Computed values

orthorhombic iridium monosilicide in Pnma, random distribution of Si on the Ir sublattice, 12.0 defects per 100 lattice sites, i.e. 24% of the Ir sublattice / LDA on PBEsol geometries (remark: a cell changed shape, which a film might not allow) / Fermi-level DOS per atom: 0.22 states/(eV atom)